Simulation summary

compound, system, theory, remark, q_Bader of the reacting Hf atom at the transition state [e], q_Bader of the reacting N atom at the transition state [e], q_Bader of the reacting Mo atom at the transition state [e], q_Bader of the reacting Cl atom at the transition state [e]
aminated m-HfO2(001) with 3.8 bridging NH2/nm² and 3.8 bridging OH/nm², "reaction [C6H6N]* + MoO2Cl2 → Cl* + [C6H6N]MoO2Cl at a full inhibitor layer of aniline (bound by aniline + NH2* → C6H6N* + NH3; 3.8 per nm²), 1.06 nm² supercell", r2SCAN+rVV10, an unconfirmed saddle; the slab has a lower form, 2.67, -1.32, 2.46, -0.56